First-principles data

WCl5·py(g) → WCl4·py(g) + Cl(g), py: pyridine | r2SCAN-D4//ωB97X-D3(BJ) (remark: not checked against measurements) | 0 K bond dissociation energy: 2.95 eV
gas-phase dissociation SnCl3(OEt) → SnCl2(OEt) + Cl | CCSD(T)//ωB97X-D3(BJ) (remark: not checked against measurements) | 0 K bond dissociation energy: 3.63 eV
the gas-phase dissociation Te(tBu)Cl → Te(tBu) + Cl | B2GP-PLYP-D3(BJ)//ωB97X-D3(BJ) (remark: not checked against measurements) | 0 K bond dissociation energy: 2.67 eV
the gas-phase dissociation SbMe2(NiPr2) → SbMe(NiPr2) + CH3 | B2GP-PLYP-D3(BJ)//ωB97X-D3(BJ) (remark: not checked against measurements) | 0 K bond dissociation energy: 2.39 eV
the gas-phase dissociation CoCp(py) → Co(py) + Cp, py: pyridine | B2GP-PLYP-D3(BJ)//ωB97X-D3(BJ) (remark: not checked against measurements) | 0 K bond dissociation energy: 4.03 eV
gas-phase dissociation Cr(CO)5(CNMe) → Cr(CO)5 + CNMe, CNMe: methyl isocyanide | r2SCAN-D4//ωB97X-D3(BJ) (remark: not checked against measurements) | 0 K bond dissociation energy: 2.07 eV
gas-phase dissociation ScH(NEtMe)2 → ScH(NEtMe) + NEtMe | r2SCAN-D4//ωB97X-D3(BJ) (remark: not checked against measurements) | 0 K bond dissociation energy: 3.59 eV
dissociation of the isopropyl group from Nb(iPr)Cl4 in the gas phase, yielding NbCl4 + iPr | r2SCAN-D4//ωB97X-D3(BJ) (remark: not checked against measurements) | 0 K bond dissociation energy: 1.37 eV
gas-phase dissociation CoH(chd) → Co(chd) + H, chd: 1,3-cyclohexadiene | CCSD(T)//ωB97X-D3(BJ) (remark: not checked against measurements; spin-contaminated; a ground state's spin is unsure) | 0 K bond dissociation energy: 3.14 eV
isolated YCl3(py) complex splitting into YCl3 and pyridine, py: pyridine | PBE0-D3(BJ)//ωB97X-D3(BJ) (remark: not checked against measurements) | 0 K bond dissociation energy: 1.63 eV
gas-phase dissociation GeMe2(tBu) → GeMe2 + tBu | CCSD(T)//ωB97X-D3(BJ) (remark: not checked against measurements; a structure keeps a stray imaginary mode) | 0 K bond dissociation energy: 1.81 eV
gas-phase dissociation Co(CO)(NO)(NMe3) → Co(NO)(NMe3) + CO | ωB97M-V//ωB97X-D3(BJ) (remark: not checked against measurements; spin-contaminated) | 0 K bond dissociation energy: 1.15 eV